DFT results

1. Ba2SrLaO4 in C2/m: MACE-MPA-0 (machine-learned potential) bulk modulus B 69 GPa
2. RuPt in P4/mmm: GAM average DOS within approximately ±0.2 eV of the Fermi level 1.602 states/eV per atom, average Fermi velocity 4.213 10⁵ m/s